Calculated properties

tetragonal CaPd₂P₂ [#139]
functional: PBE
formation enthalpy: -0.86 eV/atom

WMoTe4, sheet, -0.8% biaxial strain in its plane
functional: PW91
hole conductivity effective mass (directional harmonic mean): 0.556 m0
E(ε) − E(0): 1.738 meV/atom
avg. in-plane σ2D (tension > 0): -0.855 N/m

TiNiCd [P-62m]
functional: r²SCAN
atomic volume: 15.4 Å³ per atom

CaF2 [Fm-3m], +3% uniaxial strain along [001]
functional: revPBE+D3(BJ)
E(ε) − E(0): 5.337 meV/atom
uniaxial stress (tension positive): 3.951 GPa